Simulation summary

We ran r2SCAN+rVV10 on perovskite KTaO3 with 2 Na for K in 8 formula units (one quasi-random cell, stress-free) (remark: not checked against measurements) and found that its energy with respect to 0.75 KTaO₃ + 0.25 NaTaO₃ in their perovskite phases is 42.2 meV per formula unit.